LAK on r²SCAN geometries run on amorphous In-Ga mixed oxide with a molar In-to-Ga ratio of 2:1, In atom (bonded to 5 O; 3.86 Å from the defect) at an O vacancy (charge 0; the missing O was bonded to 2 In and 1 Ga; nearest metals In at 1.9 Å, In at 2.1 Å, Ga at 2.2 Å, In at 3.6 Å and In at 3.6 Å) (remark: such values missed their lab check, which had only other elements; a learned potential made the glass; it may ionize in a larger cell) finished: quadrupole coupling C_Q of ¹¹⁵In = -181 MHz
optB88-vdW//rev-vdW-DF2 run on decomposition of H2O* into OH* and H* over Rh(211) with MeCp preadsorbed at 1.7 × 10¹⁴ cm⁻², periodic surface cell of 1.78 square nanometres (remark: not checked against measurements; the layer rearranges into a lower form than its reference; the layer has a lower arrangement that the search missed) finished: reaction energy (each species adsorbed separately) = -0.69 eV
r2SCAN meta-GGA run on amorphous In-Ga mixed oxide with a molar In-to-Ga ratio of 1:1, O atom (bonded to 1 In and 2 Ga at 1.85 to 2.19 Å), non-defective cell, melt-quench realization 8 (remark: such values missed their lab check; a learned potential made the glass) finished: quadrupole coupling C_Q of ¹⁷O = 2.95 MHz, field-gradient asymmetry η = 0.67
r²SCAN ΔSCF on r²SCAN+rVV10 geometries run on clean NiSi(010) (Pnma setting, b the shortest axis), surface Si atom (bonded to 4 Ni, and to F of the adsorbate; 0.1 Å below the adsorbate-free surface's top heavy atom) beside intact adsorbed TaF5, coverage 0.89 × 10¹⁴ cm⁻² (remark: its lab check passed, but had no case like this; the thin slab distorts; the surface is metastable, as it has a lower form; partly dissociated, with a bond stretched by over 18%; at best metastable, as a reacted form is lower) finished: core-level Si 2p3/2 binding energy (from the Fermi level, calibrated to one measured line) = 100.58 eV, core-level Si 2p3/2 binding-energy shift (relative to the substrate's own line) = 1.02 eV, initial-state part of the Si 2p3/2 shift (relative to the substrate's own line) = 0.83 eV, final-state (screening) part of the Si 2p3/2 shift (relative to the substrate's own line) = 0.19 eV
r2SCAN meta-GGA run on amorphous InGaZnO_x (In/Ga/Zn molar ratio 1/3/6), O atom (bonded to 1 In and 2 Zn; 2.91 Å from the defect) at an O vacancy with one H 2.9 Å away (charge -1; as H on metal; the missing O was bonded to 1 Ga and 3 Zn; the metals nearest to the vacant site are Zn at 1.7 Å, Ga at 1.7 Å, Zn at 1.7 Å, Zn at 2.6 Å and Zn at 2.9 Å) (remark: not checked against measurements; a learned potential made the glass; metals trap two of the electrons, and in HSE06 such forms are almost never as stable as charge +1; without the cell's charged background, about 0.2 eV higher per unit of positive charge; with the core hole its sign may differ) finished: initial-state O 1s binding-energy shift (relative to its element's mean in the defect-free film) = -0.47 eV, initial-state O 1s binding-energy shift (relative to the same atom without the defect) = -0.24 eV
r²SCAN+rVV10 with HSE06 band edges run on Mg3CdTe4 (P-43m, no. 215), phosphorus dopant on a cadmium site, ordered phase of the alloy (remark: spin-orbit coupling matters here, and is left out; the host's gap may be too narrow) finished: transition level above valence band (-1/-2) = 2.12 eV, transition level below conduction band (-1/-2) = 0.63 eV
HISS run on α-Al2O3, arsenic dopant on an oxygen site, total spin moment of 1 μB in the +4 charge state and 0 μB in the +3 charge state (remark: it has rearranged away from the named sites; an unsure charge correction; such values missed their lab check) finished: emission width at 0 K (electron capture at charge +4) = 0.68 eV, emission width at 0 K (hole capture at charge +3) = 0.73 eV
PBEsol ΔSCF on r²SCAN+rVV10 geometries run on clean TiN(100), surface N atom (bonded to 5 Ti, and to Ti of the adsorbate; 0.1 Å above the adsorbate-free surface's top heavy atom) beside the adsorbed product of the step TiCl4 → TiCl3* + Cl*, coverage 0.86 × 10¹⁴ cm⁻² (remark: its lab check passed, but had no case like this; not fully relaxed in its magnetic state; the product may have lower forms) finished: core-level N 1s binding energy (from the Fermi level, calibrated to one measured line) = 397.69 eV, core-level N 1s binding-energy shift (relative to the substrate's own line) = 0.25 eV
RPBE-D3(0) on r²SCAN+rVV10 geometries run on one F atom on free-standing graphene with a Stone-Wales defect (remark: r2SCAN+rVV10 missed the one such barrier measured; bonds of the sheet break open; partly strain, at r2SCAN+rVV10's lattice constant) finished: energy relative to the free atom (at the transition state for passing through) = 3.33 eV, energy relative to ½ F2 (at the transition state for passing through) = 4.31 eV, energy relative to an adatom on the pristine sheet (at the transition state for passing through) = 4.87 eV
HSE06 hybrid DFT run on 4H-SiC, calcium dopant on a silicon site, 4H polytype, charge 0, spin 1, on the quasi-cubic site of Si, about Cs symmetry, nucleus: Ca with 5 C at 2.23 to 2.89 Å, part of the defect, 2.24 Å from the atom with the most spin (remark: rough, as it's sensitive to the k-mesh; the isotropic part lacks core polarization) finished: principal ⁴³Ca hyperfine value (smallest in size) = -0.47 MHz, principal ⁴³Ca hyperfine value (middle in size) = -11.2 MHz, principal ⁴³Ca hyperfine value (largest in size) = -15.0 MHz
RPBE//rev-vdW-DF2 run on SiH3SiH2 adsorbed on Ni-terminated δ-Ni2Si(100) (axes b < a < c) precovered with 2.9 PF3 per nm², 1.05 nm² cell (remark: the same calculation in rev-vdW-DF2 missed its lab check on clean surfaces; the layer rearranges into a higher form than its reference, and a lower one may exist) finished: formation energy (against SiH4(g) and H2(g)) = -1.28 eV
optB88-vdW//rev-vdW-DF2 run on dissociation of adsorbed H2 into 2 adsorbed H on Si-terminated NiSi2(111) precovered with Si at 13.0 atoms/nm², periodic surface cell of 1.15 square nanometres (remark: the same calculation in rev-vdW-DF2 missed its lab check on clean surfaces' barriers; the surface itself rearranges) finished: activation barrier from the adsorbed reactant = 0.56 eV, reverse activation barrier from the separately adsorbed products = 1.17 eV, energy of the transition state relative to the gas-phase reactant = 0.47 eV